tetragonal Al2CuAg in P4mm, #99; WC; theoretical energy band gap 0.00 eV
cubic NbHf3N4 in Pm-3m, #221, N-site O (next to 6 Hf), site fraction 1/16; DFT (LDA) (remark: doubtful: it includes the strain energy of another functional's geometry); substitutional energy -1.08 eV
PtCu in P4mm; DFT (LDA); electronic DOS in a window of about ±0.2 eV centered on the Fermi energy 0.759 states/eV per atom
orthorhombic Al2InSb3 (100) in Imm2, #44, 8.9-Å-thick slab; DFT (r2SCAN); E_vac − E_VBM 5.01 eV
monoclinic Sn4Ge3Si5 in Cm, #8, neutral Si vacancy (site 1 of 5), supercell of 36 atoms; DFT-PBEsol; mean outward NN displacement Δr around the defect -0.420 Å; max. displacement of host atoms 0.577 Å
tetragonal RuSrBaO4 in I4mm, #107; DFT-PBE; cell parameter a 3.933 Å; lattice parameter c 13.23 Å; ρ 6.329 g/cm3; mean distance to the closest neighbouring atom 2.180 Å; mean interatomic distance between ruthenium and its 6 nearest neighbouring atoms 2.011 Å
rhombohedral PtTe in R-3m, #166, neutral Pt vacancy, Te-rich case, periodic cell with 28 atoms; PET-OMat-S (machine-learned potential); formation energy 1.22 eV
rhombohedral ordered Mg0.5Zn0.5Se in R3m, #160; PBE+D3; elastic stiffness c13 38.11 GPa; elastic stiffness c33 94.97 GPa; elastic stiffness c44 15.62 GPa